Simulation summary

Formula  Case  Theory  Remark  Cu 2p3/2 binding energy shift relative to the substrate peak [eV]
bare (111) face of Cu<sub>2</sub>O  surface Cu atom (bonded to O, and to I of the adsorbate; 0.6 Å below the adsorbate-free surface's top heavy atom; one of 2 alike) beside reacted SiH2I2 (split into H2ISi (on Cu and O) and I (on Cu)), coverage = 0.81/nm2  HSE06 ΔSCF on r²SCAN+rVV10 geometries  its lab check passed, but had no case like this; another termination may be more stable; the surface is metastable, as it has a lower form; includes a rearrangement of the slab; other products may be lower; less sure for a transition metal in a compound  0.44